[rev-vdW-DF2] reaction of adsorbed cyclo[C(CH(CH3)2)CH(O)CHC(CH3)CHCH] with adsorbed O to adsorbed cyclo[C(CH(CH3)2)CH(O)CHC(CH2)CHCH] and OH on Ru(0001) (remark: this method missed its lab check): transition-state energy relative to the separately adsorbed reactants = 1.25 eV
[r2SCAN+rVV10//rev-vdW-DF2] reaction NH* + O* → OH* + N* on Si-terminated CoSi2(111) precovered with 5.4 SiCl per nm², supercell area of 1.12 nm² (remark: the same calculation in rev-vdW-DF2 missed its lab check on clean surfaces' barriers; a lower minimum lies just before the saddle; only an estimate, as no saddle converged; the top lies below the separated reactants or products): transition-state energy relative to the separately adsorbed reactants = 0.54 eV
[r2SCAN+rVV10//rev-vdW-DF2] NH_ads + O_ads -> OH_ads + N_ads on RhAl(110) (mixed Al/Rh-terminated) (remark: the same calculation in rev-vdW-DF2 missed its lab check): transition-state energy relative to the separately adsorbed reactants = 2.30 eV
[rev-vdW-DF2] reaction Mo(CH2CHCH2)Cp(CO)2* + O* → Mo(CH2CCH2)Cp(CO)2* + OH* on Mo(321) (remark: this method missed its lab check; the barrier may be far too high, as the path may not begin at the reactant's lowest pose; only an estimate, as no saddle converged): transition-state energy relative to the separately adsorbed reactants = 1.81 eV
[rev-vdW-DF2] reaction Rh(MeCp)* + H* → Rh* + MeCpH* on Rh(211), MeCpH: 1-methylcyclopentadiene (remark: this method missed its lab check; the saddle is only one stage's, and another may be higher; the barrier may be too low, as DFT didn't follow the whole path; DFT didn't follow the whole path): transition-state energy relative to the separately adsorbed reactants = 1.46 eV
[rev-vdW-DF2] reaction between surface-bound Ta(CH3O)2 and one hydrogen adatom to give Ta(CH3O) and CH3OH, both adsorbed, on the N-terminated (10-11) face of epsilon-phase TaN (remark: this method missed its lab check; the saddle is only one stage's, and another may be higher; DFT didn't follow the whole path): transition-state energy relative to the separately adsorbed reactants = 2.83 eV
[rev-vdW-DF2] reaction NH3* + I* → NH2* + HI* on the Hf/N-terminated HfN(100) surface (remark: this method missed its lab check; the program warned about an electronic state; a lower path, on which other bonds change too, may exist; freeing the products takes more than this barrier; a lower minimum lies just before the saddle; probably too high; only an estimate, as no saddle converged; a reactant or product has no intact minimum): transition-state energy relative to the separately adsorbed reactants = 2.01 eV
[r2SCAN+rVV10//rev-vdW-DF2] the reaction Ir(acac)(CO)2* + O* → Ir(CO)2* + CH3C(O)2CHC(CH3)O* on Ir(211), acac: acetylacetonate (remark: the same calculation in rev-vdW-DF2 missed its lab check; the saddle is only one stage's, and another may be higher; DFT didn't follow the whole path; the saddle is mainly another motion than the bond's breaking): transition-state energy relative to the separately adsorbed reactants = 2.45 eV
[optB88-vdW//rev-vdW-DF2] reaction Ti(N(CH3)2)2Cl* + Al(CH3)2Cl2* → Ti(N(CH3)2)2(CH3)Cl* + Al(CH3)Cl2* on Al-terminated Al3Ti(110) (remark: the same calculation in rev-vdW-DF2 missed its lab check; only an estimate, as no saddle converged): transition-state energy relative to the separately adsorbed reactants = 1.39 eV
[RPBE//rev-vdW-DF2] the reaction Ta(CH3O)* + H* → Ta* + CH3OH* on Si-terminated TaSi2(10-12) (remark: the saddle is only one stage's, and another may be higher; DFT didn't follow the whole path): transition-state energy relative to the separately adsorbed reactants = 2.30 eV
[r2SCAN+rVV10//rev-vdW-DF2] reaction Ti(N(CH3)2)2Cl2* + H* → Ti(N(CH3)2)Cl2* + HN(CH3)2* on N/Ti-terminated TiN(100) (remark: the same calculation in rev-vdW-DF2 missed its lab check; the saddle is only one stage's, and another may be higher; DFT didn't follow the whole path): transition-state energy relative to the separately adsorbed reactants = 1.58 eV
[r2SCAN+rVV10//rev-vdW-DF2] reaction W(C6H6)2* + O* → W(cyclo[CCHCHCHCHCH])(C6H6)* + OH* on W(110) (remark: the same calculation in rev-vdW-DF2 missed its lab check): transition-state energy relative to the separately adsorbed reactants = 1.44 eV
[r2SCAN+rVV10//rev-vdW-DF2] reaction MoCl4* + SiH3* → MoCl3* + SiH3Cl* on Si-terminated hexagonal MoSi2(10-11) (remark: the same calculation in rev-vdW-DF2 missed its lab check; the surface itself rearranges; a much lower path may exist; further bonds break past the saddle): transition-state energy relative to the separately adsorbed reactants = 1.91 eV
[r2SCAN+rVV10//rev-vdW-DF2] the reaction Cu(dmap)2* + H* → Cu(dmap)* + Hdmap* on Al-terminated θ-CuAl2(001), Hdmap: 1-dimethylamino-2-propanol, dmap: 1-dimethylamino-2-propoxide (remark: the same calculation in rev-vdW-DF2 missed its lab check; an earlier saddle may be higher): transition-state energy relative to the separately adsorbed reactants = 1.15 eV
[r2SCAN+rVV10//rev-vdW-DF2] the reaction ScCl3* + Al* → ScCl2* + AlCl* on Al/Sc-terminated Al3Sc(111) precovered with 16.4 Al per nm², 1.16 nm² cell (remark: the same calculation in rev-vdW-DF2 missed its lab check on clean surfaces' barriers; the surface itself rearranges; the layer rearranges into a lower form than its reference; an adsorbed state may be short-lived): transition-state energy relative to the separately adsorbed reactants = 0.82 eV
[rev-vdW-DF2] NH3* + O* → NH2* + OH* on the Si-terminated C49-TiSi2(021) surface (lattice parameters a < c < b) (remark: this method missed its lab check): transition-state energy relative to the separately adsorbed reactants = 0.29 eV
[rev-vdW-DF2] Langmuir–Hinshelwood step Al(N(CH3)2)3* + TaBr5* → Al(N(CH3)2)3Br* + TaBr4* on the Al-terminated Al3Ta(110) slab (remark: this method missed its lab check): transition-state energy relative to the separately adsorbed reactants = 1.13 eV
[RPBE//rev-vdW-DF2] reaction H2* + Cl* → HCl* + H* on Al-terminated γ-TiAl(110) (remark: a lower path, on which other bonds change too, may exist): transition-state energy relative to the separately adsorbed reactants = 1.52 eV
[RPBE//rev-vdW-DF2] formation of RhF5* and HF* from RhF6* and H* on the Si-terminated (011) facet of MnP-type RhSi (b < a < c setting) (remark: only an estimate, as no saddle converged; further bonds break past the saddle): transition-state energy relative to the separately adsorbed reactants = 1.61 eV
[rev-vdW-DF2] the reaction Si2H6* + Cl* → SiH3SiH2* + HCl* on Si-terminated tetragonal WSi2(112) (remark: this method missed its lab check; a lower path, on which other bonds change too, may exist): transition-state energy relative to the separately adsorbed reactants = 1.40 eV
[RPBE//rev-vdW-DF2] reaction SiBr* + H* → HBr* + Si* on Si-terminated TiSi(210) (axes b < c < a) (remark: only an estimate, as no saddle converged): transition-state energy relative to the separately adsorbed reactants = 1.09 eV
[RPBE//rev-vdW-DF2] surface reaction CH3CH(C)NCHC* + O* ⟶ CH3C(C)NCHC* + OH* on the Ni(111) slab: transition-state energy relative to the separately adsorbed reactants = 1.00 eV